DFT results

According to DFT-PBEsol, InO3Sc in R-3, No. 148 has a ΔEf of -2.63 eV/atom.
At the PET-OMat-S (machine-learned potential) level, AlInN3Sc in P3m1, No. 156 shows a ΔEf of -0.89 eV/atom.